First-principles data

Task: estimate the DFT-r2SCAN result for monoclinic Fe1 P1 Se1 (space group P2_1/c, No. 14).
Answer: magnetic moment 0.00 μB/atom

Task: estimate the DFT-PBEsol result for rock-salt YSe (space group Fm-3m).
Answer: magnetic moment 0.00 μB/atom

Q: What does HSE06+D3 give for Cs6OSe2 (space group Fm-3m)?
A: The magnetic moment is 0.00 μB/atom.

Q: What does DFT-HSE06 give for rhombohedral Al1 B2 Bi1 O6 (space group R-3, No. 148)?
A: The magnetic moment is 0.00 μB/atom.

Q: What does r²SCAN+rVV10 give for tetragonal ditellurium iodide (Te2I) (space group P4/mmm, No. 123)?
A: The magnetic moment is 0.00 μB/atom.

Q: What does DFT-r2SCAN give for orthorhombic Ba1 Na2 O1 S4 U1 (space group Immm, No. 71)?
A: The magnetic moment is 0.00 μB/atom.

Q: What does DFT-r2SCAN give for triclinic Ca1 Ge1 O5 Zr1 (space group P-1, No. 2)?
A: The magnetic moment is 0.00 μB/atom.

Task: estimate the DFT-PBEsol result for tetragonal Co1 Ge3 Th1 (space group I4mm, No. 107).
Answer: magnetic moment 0.00 μB/atom